Computed values

Crystal	Space group	Theory	Result
Cs2P2S6	Immm	r²SCAN+rVV10	average on-site IFC (Cs) 32 N/m; average on-site IFC (P) 380 N/m; average on-site IFC (S) 152 N/m
Ba3P3N7	P2/c	r²SCAN	average on-site IFC (Ba) 103 N/m; average on-site IFC (P) 719 N/m; average on-site IFC (N) 350 N/m
SnGe3	P-4m2	r²SCAN	average on-site IFC (Sn) 168 N/m; average on-site IFC (Ge) 161 N/m
AlPSe3S	P1	r²SCAN+rVV10	average on-site IFC (Al) 177 N/m; average on-site IFC (P) 303 N/m; average on-site IFC (Se) 137 N/m; average on-site IFC (S) 156 N/m
dysprosium arsenate	I41/amd	r²SCAN	average on-site IFC (Dy) 241 N/m; average on-site IFC (As) 807 N/m; average on-site IFC (O) 272 N/m
CrWO4	Cmmm	r²SCAN+U	average on-site IFC (Cr) 334 N/m; average on-site IFC (W) 524 N/m; average on-site IFC (O) 253 N/m
Li3Zn2SbO6	C2/m	r²SCAN	average on-site IFC (Li) 43 N/m; average on-site IFC (Zn) 153 N/m; average on-site IFC (Sb) 619 N/m; average on-site IFC (O) 188 N/m
barium hexafluoroarsenate	P1	r²SCAN+rVV10	average on-site IFC (Ba) 93 N/m; average on-site IFC (As) 840 N/m; average on-site IFC (F) 190 N/m